r2SCAN+U run on BaCaFe₂O₅ (P4/mmm), (101) surface plane finished: surface energy = 1.0 J/m^2
r2SCAN run on Co₂SiP (P2₁/m), (10-1) surface plane, non-spin-polarized finished: surface energy = 2.2 J/m^2